{"formula": "gas-phase protolysis Ru(C2H5)Cp(CO)2 + HCOOH → Ru(HCOO)Cp(CO)2 + C2H6", "xc": "ωB97M-V//ωB97X-D3(BJ)", "κ_Eckart (highest TS, 100 °C)": 1.8, "κ_Eckart (highest TS, 200 °C)": 1.4, "κ_Eckart (highest TS, 300 °C)": 1.3, "κ_Eckart (highest TS, 400 °C)": 1.2}
{"formula": "the gas-phase reaction MoOF4 + SiH3NHSiH3 → Mo(N(SiH3)2)(OH)F4", "case": "second reactant: a molecular model of an imide bridge; surface modeled: silicon nitride", "xc": "ωB97M-V//ωB97X-D3(BJ)", "κ_Eckart (highest TS, 100 °C)": 2.5, "κ_Eckart (highest TS, 200 °C)": 1.7, "κ_Eckart (highest TS, 300 °C)": 1.4, "κ_Eckart (highest TS, 400 °C)": 1.3}